{"formula": "corundum-type diindium trioxide", "case": "(0001) slab, slab thickness = 4.9 Å", "xc": "PBE+D3(BJ)", "IP [eV]": 5.48, "lab value": "In2O3 (Ia-3): ionisation energy = 8.15 eV"}
{"formula": "monoclinic SnGeO4", "sg": "P2_1/c", "case": "(010) slab, slab thickness = 7.0 Å", "xc": "PW91", "IP [eV]": 8.15}